First-principles data

MGGAC run on HgInTeI (P3m1), (0001)-plane biaxial strain: +1.6%, cell clamped out of plane finished: directionally averaged hole effective mass (harmonic mean) = 0.434 m_0
r2SCAN run on SrSc2TiO6 (P4/mmm) finished: directionally averaged hole effective mass (harmonic mean) = 0.777 m_0
rVV10 run on C14H12O8S4 (P-1) (remark: doubtful: the cell isn't fully relaxed) finished: directionally averaged hole effective mass (harmonic mean) = 2.115 m_0
r²SCAN+rVV10 run on Sb2SSe2 (C2/m), P = 0.5 GPa (remark: doubtful) finished: directionally averaged hole effective mass (harmonic mean) = 0.417 m_0